{"compound": "SrCu₂Sb₂ (0 0 1) surface", "space_group": "P4/nmm", "system": "Cu-terminated, with 2 Sb beneath", "method": "r2SCAN", "work function [eV]": 3.87}
{"compound": "YZr₃Ir₂ (0 0 1) surface", "space_group": "Pmc2₁", "system": "terminated by a half layer of Zr, with Y beneath", "method": "r2SCAN", "work function [eV]": 2.75}
{"compound": "TaV₂O₆ (1 1 0) surface", "space_group": "P4₂/mnm", "system": "terminated by 3 O, with Ta₂V₄O₆ beneath", "method": "r2SCAN", "work function [eV]": 5.12}
{"compound": "TlYbS₂ (101̄4) surface", "space_group": "R3̄m", "system": "S-terminated, with TlYb beneath", "method": "r2SCAN", "work function [eV]": 5.04}